Computed values

[HSE03] orthorhombic ordered Cd0.25Mg0.75O (Pmm2, No. 25): computed minimum direct band gap = 3.060 eV, median energy of optical transitions = 9.688 eV
[HSE06] LaYO2Te (I4mm), -2.4% biaxial strain in the (001) plane: computed band gap Eg = 2.2 eV
[HSE06] Zr2CoRuSi2 (C2/m): D(E) averaged from about 0.2 eV below to about 0.2 eV above EF = 0.324 states/eV per atom, shear modulus (VRH average) = 117.0 GPa, VRH-averaged elastic modulus E = 292.8 GPa, Poisson's ratio (Voigt–Reuss–Hill average) = 0.251, speed of sound (longitudinal, polycrystalline) = 6.970 km s⁻¹, shear sound speed (polycrystalline) = 4.019 km s⁻¹
[optB88-vdW] cubic V3Zn (Pm-3m, No. 221), magnetic moments reversed on every other (111) plane (remark: doubtful): net spin moment = 0.0 μ_B/atom
[RPA@r2SCAN] cubic CaH6RuSr (F-43m, No. 216): ΔEf = -0.6 eV per atom
[RPA@r2SCAN] RuNi3Al4 (P4/mmm): ΔEf = -0.7 eV per atom
[LDA] trigonal Pt4S7Se3Ta (P3m1, No. 156), +6.75% shear deformation between [1-100] and [0001]: D(E) averaged from about 0.4 eV below to about 0.4 eV above EF = 0.230 states/eV per atom
[PBEsol+DMFT] monoclinic CrH6Na3 (C2/m, No. 12), under biaxial strain of -1.5% in the (001) plane, other dimensions fixed: computed band gap Eg = 3.2 eV
[r2SCAN] rhombohedral Ag2O6WZr (R3, No. 146): volume per atom = 14 Å3/atom
[r2SCAN] orthorhombic As3Ga5InN3 (Pmm2, No. 25): ΔEf = -0.3 eV per atom
[PBEsol] Ti2FeIr2CuGa2 (P-4m2): ΔEf = -0.5 eV per atom
[PBEsol] AgAlTe2 (I-42d), +3% biaxial strain in the (100) plane: CBM effective mass = 0.10 mₑ